First-principles data

At the LDA level, cubic Ca3F8Hg (Pm-3m) shows a formation energy of -3.7 eV/atom. According to r²SCAN, tetragonal Ag2GaSnSr (I4mm) has a formation energy of -0.4 eV/atom. According to LDA, monoclinic GaPS2Se2 (C2) (remark: doubtful: it includes the strain energy of another functional's geometry) has a formation energy of -0.4 eV/atom. At the optB88-vdW level, hexagonal AgCuMn2O4 (P-6m2) (remark: not the ground state; doubtful: it includes the strain energy of another functional's geometry) shows a formation energy of -1.4 eV/atom. At the PBEsol level, tetragonal GeNbSi3W (P4/mmm) shows a formation energy of -0.4 eV/atom. At the HSE06 level, monoclinic AgGe2Li3O6 (P2_1) shows a formation energy of -1.7 eV/atom. According to LDA, rhombohedral Ni3Si2 (R-3m) (remark: doubtful: it includes the strain energy of another functional's geometry) has a formation energy of -0.6 eV/atom. Experiment gives Ni3Si2 (orthorhombic, Cmc21) a formation enthalpy of -224 kJ/mol (298 K). According to SevenNet-l3i5 (machine-learned potential), Ba2SrZn3O6 (C2) has a formation energy of -2.0 eV/atom. At the r²SCAN level, SrAg2Cu (R3m) shows a formation energy of -0.1 eV/atom. According to LDA, monoclinic Al2Cu2Ru (Cm) (remark: doubtful: it includes the strain energy of another functional's geometry) has a formation energy of -0.3 eV/atom. According to HSE06, tetragonal AlTi2Zn (P4/mmm) has a formation energy of -0.3 eV/atom. At the BLYP level, rhombohedral AuNa3Se2 (R-3c) (remark: doubtful: it includes the strain energy of another functional's geometry) shows a formation energy of -1.0 eV/atom. According to r²SCAN, Mg3Ir2RhSi3 (P-62m) has a formation energy of -0.5 eV/atom. At the HSE06 level, tetragonal ordered Ge0.5Si0.5S2 (I-4) shows a formation energy of -0.5 eV/atom. At the r²SCAN level, rhombohedral AlGaSe3 (R3c) shows a formation energy of -0.7 eV/atom. At the MACE-MPA-0 (machine-learned potential) level, hexagonal In2Sc (P6/mmm) shows a formation energy of -0.3 eV/atom.